| formula | space group | system | theory | result |
|---|---|---|---|---|
| BaPbTe₂ | P4/mmm | - | LDA | elastic stiffness constant C33 99.91 GPa; elastic stiffness constant C44 8.30 GPa; Hill-averaged Poisson ratio 0.292; polycrystalline longitudinal sound velocity 3.128 km s⁻¹; polycrystalline shear wave velocity 1.697 km s⁻¹; elastic Debye temperature θD 169.5 K |
| Sr₄IrAg₃ | R3̄m | - | PBEsol | elastic stiffness constant C33 74.76 GPa; elastic stiffness constant C44 17.31 GPa; Hill-averaged Poisson ratio 0.303; polycrystalline longitudinal sound velocity 3.084 km s⁻¹; polycrystalline shear wave velocity 1.639 km s⁻¹; elastic Debye temperature θD 183.2 K |
| Fr₃HI₂ | P3̄m1 | - | r2SCAN | elastic stiffness constant C33 12.67 GPa; elastic stiffness constant C44 7.68 GPa; Hill-averaged Poisson ratio 0.293; polycrystalline longitudinal sound velocity 1.663 km s⁻¹; polycrystalline shear wave velocity 0.900 km s⁻¹; elastic Debye temperature θD 79.72 K |
| Ca₂ScAg₄Ge₃ | P4̄m2 | - | r2SCAN | elastic stiffness constant C33 111.7 GPa; elastic stiffness constant C44 27.00 GPa; Hill-averaged Poisson ratio 0.338; polycrystalline longitudinal sound velocity 4.146 km s⁻¹; polycrystalline shear wave velocity 2.050 km s⁻¹; elastic Debye temperature θD 247.9 K |
| Ti₂MnIr₂NiAl₂ | P4̄m2 | - | r2SCAN | elastic stiffness constant C33 305.2 GPa; elastic stiffness constant C44 131.4 GPa; Hill-averaged Poisson ratio 0.298; polycrystalline longitudinal sound velocity 5.956 km s⁻¹; polycrystalline shear wave velocity 3.197 km s⁻¹; elastic Debye temperature θD 447.8 K |
| CdAlAsTe | R3m | on the lattice of CdAlSbTe | r2SCAN | elastic stiffness constant C33 78.92 GPa; elastic stiffness constant C44 21.25 GPa; Hill-averaged Poisson ratio 0.191; polycrystalline longitudinal sound velocity 3.662 km s⁻¹; polycrystalline shear wave velocity 2.265 km s⁻¹; elastic Debye temperature θD 234.1 K |
| KZnP | P6̄m2 | on the lattice of RbZnP | HSE06 | elastic stiffness constant C33 42.45 GPa; elastic stiffness constant C44 8.87 GPa; Hill-averaged Poisson ratio 0.218; polycrystalline longitudinal sound velocity 4.542 km s⁻¹; polycrystalline shear wave velocity 2.727 km s⁻¹; elastic Debye temperature θD 300.8 K |
| COSe | R3m | - | HSE06+D3 | elastic stiffness constant C33 21.45 GPa; elastic stiffness constant C44 1.51 GPa; Hill-averaged Poisson ratio 0.253 |
| InAl₅As₄P₂ | P3m1 | - | r2SCAN | elastic stiffness constant C33 162.9 GPa; elastic stiffness constant C44 34.90 GPa; Hill-averaged Poisson ratio 0.265; Vickers hardness (empirical model) 6.464 GPa; polycrystalline longitudinal sound velocity 6.025 km s⁻¹; polycrystalline shear wave velocity 3.405 km s⁻¹ |
| Ta₄AlSn | I422 | - | r2SCAN | elastic stiffness constant C33 303.5 GPa; elastic stiffness constant C44 112.8 GPa; Hill-averaged Poisson ratio 0.304; polycrystalline longitudinal sound velocity 4.731 km s⁻¹; polycrystalline shear wave velocity 2.509 km s⁻¹; elastic Debye temperature θD 317.2 K |
| Fe6C3N2 | R-3m | - | PBEsol | elastic stiffness constant C33 384.4 GPa; elastic stiffness constant C44 104.7 GPa; Hill-averaged Poisson ratio 0.380; polycrystalline longitudinal sound velocity 7.598 km s⁻¹; polycrystalline shear wave velocity 3.347 km s⁻¹; elastic Debye temperature θD 543.1 K |
| BaCuZnGe2 | I-4m2 | - | r2SCAN | elastic stiffness constant C33 95.96 GPa; elastic stiffness constant C44 53.99 GPa; Hill-averaged Poisson ratio 0.235; polycrystalline longitudinal sound velocity 4.315 km s⁻¹; polycrystalline shear wave velocity 2.540 km s⁻¹; elastic Debye temperature θD 305.1 K |
| CsCaSbCl₆ | P312 | - | PBEsol | elastic stiffness constant C33 12.55 GPa; elastic stiffness constant C44 6.03 GPa; median energy of optical transitions 7.128 eV; Hill-averaged Poisson ratio 0.352; polycrystalline longitudinal sound velocity 2.702 km s⁻¹; polycrystalline shear wave velocity 1.289 km s⁻¹ |
| La3CuSnS7 | P63 | - | r2SCAN | elastic stiffness constant C33 60.08 GPa; elastic stiffness constant C44 32.90 GPa; Hill-averaged Poisson ratio 0.295; polycrystalline longitudinal sound velocity 4.420 km s⁻¹; polycrystalline shear wave velocity 2.382 km s⁻¹; elastic Debye temperature θD 275.9 K |
| CaSr3Pd | I4mm | - | PBEsol | elastic stiffness constant C33 24.80 GPa; elastic stiffness constant C44 10.46 GPa; Hill-averaged Poisson ratio 0.236; polycrystalline longitudinal sound velocity 3.182 km s⁻¹; polycrystalline shear wave velocity 1.871 km s⁻¹; elastic Debye temperature θD 178.4 K |
| AgZn5Ga4 | R-3m | - | PBEsol | elastic stiffness constant C33 159.0 GPa; elastic stiffness constant C44 43.15 GPa; Hill-averaged Poisson ratio 0.332; polycrystalline longitudinal sound velocity 3.943 km s⁻¹; polycrystalline shear wave velocity 1.978 km s⁻¹; elastic Debye temperature θD 263.4 K |
| MgY2SiO6 | R-3 | - | PBEsol | elastic stiffness constant C33 338.9 GPa; elastic stiffness constant C44 56.77 GPa; Hill-averaged Poisson ratio 0.314; polycrystalline longitudinal sound velocity 7.163 km s⁻¹; polycrystalline shear wave velocity 3.731 km s⁻¹; elastic Debye temperature θD 572.9 K |
| Ba3As2S8 | P-3m1 | - | PBEsol | elastic stiffness constant C33 101.5 GPa; elastic stiffness constant C44 14.91 GPa; median energy of optical transitions 5.622 eV; Hill-averaged Poisson ratio 0.295; polycrystalline longitudinal sound velocity 3.859 km s⁻¹; polycrystalline shear wave velocity 2.082 km s⁻¹ |
| ScRuC₂ | P4/nmm | - | HSE06 | elastic stiffness constant C33 365.6 GPa; elastic stiffness constant C44 54.33 GPa; Hill-averaged Poisson ratio 0.390; polycrystalline longitudinal sound velocity 6.830 km s⁻¹; polycrystalline shear wave velocity 2.898 km s⁻¹; elastic Debye temperature θD 431.9 K |
| Nb₄Co₃ | P6/mmm | - | PBEsol | elastic stiffness constant C33 437.4 GPa; elastic stiffness constant C44 81.32 GPa; Hill-averaged Poisson ratio 0.283; polycrystalline longitudinal sound velocity 6.422 km s⁻¹; polycrystalline shear wave velocity 3.531 km s⁻¹; elastic Debye temperature θD 484.7 K |
| Ta₂W₃Ti₂ | R3̄m | on the lattice of Ta2W3Mo2 | r2SCAN | elastic stiffness constant C33 307.8 GPa; elastic stiffness constant C44 61.88 GPa; Hill-averaged Poisson ratio 0.363; polycrystalline longitudinal sound velocity 4.629 km s⁻¹; polycrystalline shear wave velocity 2.144 km s⁻¹; elastic Debye temperature θD 283.5 K |
| Zr₂Te | P6₃/mmc | - | PBEsol | elastic stiffness constant C33 223.3 GPa; elastic stiffness constant C44 72.00 GPa; Hill-averaged Poisson ratio 0.263; polycrystalline longitudinal sound velocity 4.941 km s⁻¹; polycrystalline shear wave velocity 2.804 km s⁻¹; elastic Debye temperature θD 323.8 K |
| Rh₅GaP | P4/mmm | - | HSE06 | elastic stiffness constant C33 347.7 GPa; elastic stiffness constant C44 104.7 GPa; Hill-averaged Poisson ratio 0.326; polycrystalline longitudinal sound velocity 5.957 km s⁻¹; polycrystalline shear wave velocity 3.026 km s⁻¹; elastic Debye temperature θD 421.5 K |
| LaNbO₄ | I4₁/amd | - | PBEsol | elastic stiffness constant C33 256.8 GPa; elastic stiffness constant C44 29.86 GPa; Hill-averaged Poisson ratio 0.364; polycrystalline longitudinal sound velocity 5.681 km s⁻¹; polycrystalline shear wave velocity 2.629 km s⁻¹; elastic Debye temperature θD 348.7 K |